NH2 adsorbed on Ru(0001) precovered with 2.9 tmm per nm² (1.02 nm² cell, tmm: trimethylenemethane) was studied in rev-vdW-DF2 (remark: this method missed its lab check on clean surfaces), where its formation energy (against NH3(g) and H2(g)) equals -0.25 eV and its change in adsorption energy from the clean surface (positive if weaker) equals 0.50 eV.

Within HSE06 (relaxed in HSE06), the F_O defect in amorphous InGaZnO4 with a low mass density of 4.75 g cm⁻³ (at an O site originally bonded to Ga at 1.83 Å, In at 2.10 Å, In at 2.21 Å, Fermi level at the conduction band minimum, against ½F2 and ½O2) (remark: a learned potential made the glass; not checked against measurements; one site in one model; includes a lasting rearrangement of the glass) is found to have a formation energy (charge -1) of -0.05 eV.

Within optB88-vdW//rev-vdW-DF2, CH3C(O)2CHC(CH3)O/Mo(110) (remark: the same calculation in rev-vdW-DF2 missed its lab check) is found to have a formation energy (against CH4(g), H2O(g) and H2(g)) of 1.56 eV.